First-principles data

rhombohedral La2BiTe (space group R-3m); r²SCAN; volume per atom 35.6 Å^3/atom
tetragonal Sc3Cu2Al (space group P4/mmm); HSE; DOS near E_F (about ±0.2 eV) 0.478 states/eV per atom
tetragonal Fe7Ir (space group I4/mmm); MACE-MPA-0 (machine-learned potential); bulk modulus K 197 GPa
cubic Zn2SeO3 (space group Pn-3m); GGA-PBEsol; volume per atom 12.3 Å^3/atom
(10-11) rhombohedral Y2Se3 surface (space group R-3c), 8.8-Å-thick slab; GGA-PBEsol; surface formation energy 0.28 J/m^2
SeO2 (space group P212121); HSE06+D3; calculated widest gap in the density of states around E_F 4.788 eV; calculated highest occupied to lowest unoccupied eigenvalue gap 4.788 eV
SrBa2PbTe4 (space group P2/m); r²SCAN; length of lattice vector a 8.377 Å; lattice parameter b 4.841 Å; c-axis lattice parameter 8.395 Å; volumetric mass density 5.586 g/cm^3; avg. NN distance r_NN 3.385 Å; average distance between Ba and its 6 nearest neighbours 3.495 Å
trigonal MgHg2ZnTe4 (space group P3m1), Ag_Zn, 1-in-4 replacement; HSE (remark: doubtful: it includes the strain energy of another functional's geometry); substitution energy E_sub 1.36 eV
trigonal Hf2CrN3 (space group P-3m1), Mn_Cr, 1-in-8 replacement; r2SCAN+rVV10 (remark: doubtful: it includes the strain energy of another functional's geometry); substitution energy E_sub 0.08 eV
Zr2TiMo3N6 (space group P312), neutral Mo vacancy (site 1 of 3), 36-atom cell, from the pure elements; GGA-PBEsol; E_f 1.93 eV
tetragonal VRuCoGa (space group P4mm); HSE (remark: doubtful: it includes the strain energy of another functional's geometry); enthalpy of formation -0.44 eV per atom
monoclinic MnFe2Co3Ni6 (space group P2/m), Mo_Fe, 1-in-4 replacement; GGA-PBEsol; length of lattice vector a 4.955 Å; lattice parameter b 3.498 Å; c-axis lattice parameter 7.807 Å; avg. dopant–NN distance (12 neighbors) 2.492 Å; atomic volume change ΔΩ/Ω_0 1.403 %
Co2Pd3Ni3 (space group Cm), neutral Ni-on-Pd antisite (next to 4 Co, 5 Ni and 3 Pd), 24-atom cell; r²SCAN; average outward relaxation of the first-neighbor shell around the defect -0.047 Å; maximum atomic displacement in the host lattice 0.087 Å
tetragonal BaNiSi (space group P4/nmm); GGA-PBEsol; enthalpy of formation -0.53 eV per atom
La2SnSe5 (space group Pbam), (100) surface, 12.1 Å film; HSE (remark: doubtful: it includes the strain energy of another functional's geometry); surface formation energy 0.31 J/m^2
(11-20) rhombohedral AgInSe2 surface (space group R-3m), 3.9-Å-thick slab; HSE; ionization potential 6.58 eV
triclinic Cs2Se2O5 (space group P1); DFT-LDA; calculated widest gap in the density of states around E_F 3.735 eV; calculated highest occupied to lowest unoccupied eigenvalue gap 3.735 eV
trigonal MgSc2SnO6 (space group P-3m1); GGA-PBEsol (remark: doubtful); average ε_∞ 4.558; zero-frequency electronic refractive index (directional average) 2.135
monoclinic LaPd6Cu6 (space group C2/m), V_Pd⁰ (site 2 of 3), 26-atom simulation cell; BEEF-vdW; DOS near E_F (about ±0.4 eV) 0.318 states/eV per atom
L12 PdCu3, Sc_Pd, 1-in-8 replacement; r²SCAN; substitution energy E_sub 0.01 eV
trigonal MoN (space group P3m1), Cd_Mo, 1-in-18 replacement; HSE; DOS near E_F (about ±0.4 eV) 0.396 states/eV per atom
trigonal MgRh2Zn3Si2 (space group P3m1), Bi_Si (site 1 of 2), 1-in-8 replacement; r²SCAN; length of lattice vector a 4.134 Å; c-axis lattice parameter 8.322 Å; avg. dopant–NN distance (3 neighbors) 2.588 Å; atomic volume change ΔΩ/Ω_0 3.227 %
orthorhombic Sr2Au3AgGa4 (space group C222); r²SCAN; length of lattice vector a 6.307 Å; lattice parameter b 6.334 Å; c-axis lattice parameter 10.71 Å
tetragonal Hf2Au2In (space group P42/mnm); HSE; volume per atom 20.0 Å^3/atom